Computed values

- D03 Fe3Ge: PBEsol+DMFT largest lasting moment of a d shell in the paramagnet 2.410 μB, largest instantaneous moment of a d shell 2.650 μB
- SrBaNaO6I (F-43m, #216): DFT (LDA) transverse speed of sound in a polycrystal 3.147 km/s, elastic Debye temperature 439.4 K
- D019 Co3Pt (P63/mmc), (0001) surface, 4.1 Å film: DFT-PBEsol density of states within about 0.2 eV of the Fermi level 1.041 states/eV per atom, spin polarisation near the Fermi level -65.09 %, largest spin moment on one atom 1.845 μB
- LuScCu2O2Se2 (P4mm): DFT (r2SCAN) lattice constant a 3.749 Å, lattice constant c 8.733 Å, density 7.265 g/cm³, mean distance to the nearest neighbour 2.310 Å, mean distance from Se to its 4 nearest neighbours 2.504 Å
- Sn2SrTe3 (C2/m, #12), P_Te (site 1 of 2), 1 in every 15 substituted: hybrid DFT (HSE06) substitution energy 1.6 eV
- Ir3B2 (Fdd2, #43), (010) face, 9.0 Å slab: hybrid DFT (HSE06) calculated band gap 0.0 eV
- TaPt (Cmcm): EAM (force field) volume 17 Å³ per atom
- stannite CZTS, Cr_Zn, 1 in every 5 substituted: DFT-PBEsol net spin moment of the cell 3.926 μB, largest spin moment on one atom 3.098 μB
- Sc4CoPd2Zn (R-3m), neutral Pd vacancy, 32-atom cell, from the pure elements: hybrid DFT (HSE06) (remark: doubtful: it includes the strain energy of another functional's geometry) formation energy 2.4 eV
- ordered Mg0.25Cd0.5Hg0.25S (P3m1, #156): DFT (LDA) calculated widest gap near the Fermi level 0.604 eV, calculated gap between filled and empty levels 0.604 eV
- pyrochlore-type indium disilicate: DD-r2SCANH calculated widest gap near the Fermi level 4.957 eV, calculated gap between filled and empty levels 4.957 eV
- WPdP2 (P6_3/mmc, #194), (10-10) face, 11.8 Å slab: DFT (r2SCAN) surface energy 1.5 J/m²
- Ga2Sn2Bi (P4/mbm), (100) surface, 4.3 Å film: DFT (r2SCAN) calculated band gap 0.0 eV
- CsNaPH (P3m1): HSE03 calculated widest gap near the Fermi level 1.712 eV, calculated gap between filled and empty levels 1.712 eV
- Nb3C2 (R-3c, #167): DFT-PBEsol calculated band gap 0.0 eV
- ordered BaSn0.75Ge0.25O3 (P1, #1): DFT (r2SCAN) mean electron effective mass 0.48 electron masses
- AuCuNi3Sn2 (Cm), (010) surface, 7.8 Å film: DFT-PBEsol density of states within about 0.2 eV of the Fermi level 0.701 states/eV per atom
- PtRhMo (I4mm, #107), (110) face, 5.8 Å slab: DFT-PBEsol surface energy 2.9 J/m²
- Ir6SrSiAs3 (P-6m2, #187): DFT (r2SCAN) density of states within about 0.4 eV of the Fermi level 0.388 states/eV per atom
- YOs2Si2 (I4/mmm), (100) surface, 8.2 Å film: DFT-PBEsol density of states within about 0.2 eV of the Fermi level 0.817 states/eV per atom
- LaMnTiGe2 (I-4m2), (100) surface, 8.1 Å film: MACE-MPA-0 (machine-learned potential) surface energy 1.4 J/m²
- Mo2Hf2C3 (C2/m, #12), (001) face, 15.6 Å slab: DFT (r2SCAN) density of states within about 0.2 eV of the Fermi level 0.455 states/eV per atom
- Ag2Cu7Al3 (Imm2), (010) surface, 16.6 Å film: r2SCAN+D3(BJ)-ATM surface energy 2.1 J/m²
- Hf3S5Te (P31m, #157), atomically thin sheet, 2 layers thick: HSE06+D3 mean distance to the nearest neighbour 2.568 Å, height between the outermost atoms 9.698 Å, mean spacing of the layers 6.401 Å
- ZnAgMg2Ba (I4mm, #107), (100) face, 4.6 Å slab: DFT-PBEsol surface energy 0.7 J/m²
- Sc2S2Se (Immm, #71), Y_Sc, 1 in every 18 substituted: hybrid DFT (HSE06) calculated widest gap near the Fermi level 2.182 eV, calculated gap between filled and empty levels 2.182 eV
- GeSi5 (P2/c, #13), (001) face, film thickness: 4.1 Å, termination: H: hybrid DFT (HSE06) electron affinity 2.7 eV
- CrLaB4 (Cmmm, #65): DFT-PBEsol formation energy -0.5 eV per atom
- PbRbAs (P6_3mc, #186), neutral V_Rb, calculated in a cell of 24 atoms: DFT (r2SCAN) mean outward shift of the defect site's first shell of neighbours 0.005 Å, largest shift of a host atom 0.051 Å
- PtSnTe (Pca21): DFT-PBEsol density of states within about 0.4 eV of the Fermi level 0.149 states/eV per atom
- Ru6ZrHf5 (Cmmm, #65), neutral Ru_Hf (site 2 of 3), calculated in a cell of 36 atoms: DFT (r2SCAN) density of states within about 0.4 eV of the Fermi level 0.387 states/eV per atom
- Zn2PdTa (P4/mmm, #123): DFT-PBEsol elastic Debye temperature 288.6 K